Calculated properties

transition-state theory on rev-vdW-DF2//r2SCAN+rVV10 run on α-cristobalite SiO2(101) with 4.9 single silanols per nm², reaction O-Hf(NEt2)3* → O-Hf(NHEt)(NEt2)2* + CH2=CH2 (alkene elimination; following O-H* + Hf(NEt2)4 → O-Hf(NEt2)3* + HNEt2; the grafted Hf is bonded to one O and one OH of the surface), 1.63 nm² cell (remark: not checked against measurements) finished: log10 of the rate constant of crossing the barrier in s⁻¹ (from an intermediate, 100 °C) = -16.9, log10 of the rate constant of crossing the barrier in s⁻¹ (from an intermediate, 200 °C) = -10.5, log10 of the rate constant of crossing the barrier in s⁻¹ (from an intermediate, 300 °C) = -6.4, log10 of the rate constant of crossing the barrier in s⁻¹ (from an intermediate, 400 °C) = -3.4
transition-state theory on RPBE//r2SCAN+rVV10 run on mono-Cl-terminated Si(100)-(2×1) (one Cl bonded to each dimer atom), etch step (*Ge)2SiCl2 → the surface without it + SiCl2(g) (SiCl2 leaving; once the site has reacted with 1 Cl2; Ge in place of two of the site's Si neighbours), 1.18 nm² slab cell (remark: r2SCAN+rVV10 missed its lab check on barriers; a lower path may exist; includes the strain of a crowded layer) finished: log10 of the rate constant of crossing the barrier in s⁻¹ (25 °C) = 11.8